Calculated properties

Formula & Space group & Case & Functional & Remark & Result \\
\hline
CaCd2ZnO4 & P3m1 & - & MACE-MPA-0 (machine-learned potential) & - & cell volume per atom 16.1 Å^3/atom \\
zincblende tin carbide & - & 12 GPa & DFT (PBE) & - & lattice parameter a 4.953 angstrom; mass density 7.144 g/cm³; mean nearest-neighbour distance 2.145 angstrom; shortest C–X distance (X in the first shell) 2.145 angstrom; largest C–ligand distance in the first coordination shell 2.145 angstrom; dilatation ΔV/V -7.796 % \\
CoPtCu6 & P-6m2 & - & PET-OMat-S (machine-learned potential) & without LO-TO splitting & maximum zone-center phonon frequency (no LO-TO splitting) 238 1/cm \\
Ce2SnSiO8 & I-4m2 & +2% biaxial strain in the (110) plane, other dimensions held & DFT (PBE) & - & strain energy E_s 11.10 meV/atom; average in-plane normal stress (+ tensile, − compressive) 5.954 GPa \\
Pt3S2Se4 & C2/m & C2/m-ordered, unlike-pair fraction 39% & optB88-vdW & doubtful: it includes the strain energy of another functional's geometry & ΔE_f -0.39 eV/atom \\
C2SiN4 & Cc & under +1.5% shear between [010] and [001] & HSE06@PBE & doubtful: the k-points may have missed a band edge, or a crossing of bands & calculated band gap E_g 2.92 eV \\
aluminum antimonide & Cmcm & uniaxial strain ε = +3% along [010] & PET-OMat-S (machine-learned potential) & - & strain energy E_s 3.593 meV/atom; uniaxial stress (+ tensile, − compressive) 1.443 GPa \\
GeSSe & - & free-standing 2D crystal, both in-plane lattice constants changed by -3% & HSE06 hybrid DFT & doubtful: the step to a band edge, which was taken from another method's bands, may not hold here & E_vac − E_CBM 5.49 eV \\
Hg6Si2O7 & C2/m & +1.6% uniaxial strain along [100], other dimensions held & DFT-LDA & - & effective mass of electrons 1.99 m₀ \\
Heusler MgNi2In & Fm-3m & - & PET-OMat-S (machine-learned potential) & without LO-TO splitting & maximum zone-center phonon frequency (no LO-TO splitting) 275 1/cm \\
HfZrSe3O3 & Pm & - & PBE+D3(BJ) & - & cell volume per atom 18.4 Å^3/atom \\
KSn2AsBr2 & P-6m2 & - & r2SCAN meta-GGA & - & ΔE_f -0.83 eV/atom \\
La2PbHfO6 & R-3 & - & SevenNet-0 (machine-learned potential) & - & ΔE_f -2.98 eV/atom \\
Al2PSb & R3m & -1.6% biaxial strain parallel to (11-20) & DFT (PBEsol) & - & cell volume per atom 24.1 Å^3/atom \\
ScAl6C2Te2 & Pm & - & r2SCAN meta-GGA & - & density of states within about 0.4 eV of the Fermi energy 0.269 states/eV per atom \\
WMoSe6 & Pmma & 0.5 GPa & GFN1-xTB (tight binding) & doubtful: it relaxed to a cell whose proportions differ from the given one's by over 8% & cell volume per atom 31.0 Å^3/atom \\